- vacuum-separated Hf0.5Zr0.5O2 (001) slab containing 4 cation planes and constructed from the tetragonal structure (space group P42/nmc), Miller indices referred to a 3.6 × 3.6 × 5.2 Å cell, alternating Hf and Zr planes, clean surface: one-shot HSE06 on r2SCAN+rVV10 orbitals and geometries (remark: not checked against measurements; it may have no barrier to the lower form; only metastable; the k-mesh can miss a band edge) ionisation energy (mean of both faces) 8.39 eV, electron affinity (mean of both faces) 3.04 eV, theoretical band gap (counting any surface states) 5.34 eV
- vacuum-separated ZrO2 (001) slab containing 8 cation planes and constructed from the tetragonal structure (space group P42/nmc), indexing cell: 3.6 × 3.6 × 5.2 Å, adsorbates: none: HSE06 on r2SCAN+rVV10 geometries (remark: not checked against measurements; the k-mesh can miss a band edge) ionisation energy (mean of both faces) 8.33 eV, electron affinity (mean of both faces) 3.32 eV, theoretical band gap (counting any surface states) 5.01 eV
- suspended 5-cation-layer-thick membrane cut parallel to the (110) plane of polar orthorhombic HfO2 (Pmn2_1), planes indexed in a 3.4 × 5.1 × 3.8 Å lattice, strained by +3% along both in-plane axes, bare surfaces: r2SCAN+rVV10 (remark: not checked against measurements; the k-mesh can miss a band edge) ionisation energy (mean of both faces) 6.96 eV, electron affinity (mean of both faces) 3.05 eV, theoretical band gap (counting any surface states) 3.91 eV
- brookite TiO2(001) (Pbca, free-standing slab, 2 cation layers), indexing cell: 9.2 × 5.4 × 5.1 Å, adsorbates: none: one-shot HSE06 on r2SCAN+rVV10 orbitals and geometries (remark: not checked against measurements; the film left that phase as it relaxed, and what it became depends on the search; the k-mesh can miss a band edge) ionisation energy (mean of both faces) 9.42 eV